Computed values

formula	case	method	remark	log10 of the back-reaction rate constant in s⁻¹ at 250 °C
clean TiN (100) facet	reaction [C4H9S]* + AlH3(NMe3) → H* + [C4H9S]AlH2(NMe3) (AlH3(NMe3) = trihydrido(trimethylamine)aluminium) at a full inhibitor layer of butanethiol (bound by BuSH → C4H9S* + ½ H2; 5.6 per nm²), lateral cell area 1.78 nm², under 10 Pa of gas	transition-state theory on rev-vdW-DF2//r2SCAN+rVV10	not checked against measurements; a higher saddle may lie on the way; from a constrained structure, not a true saddle; other bonds change too; the reference layer relaxed to a lower form; the top is only an upper limit; the top may be a constrained point on the way into the layer; with estimated vibrations	5.6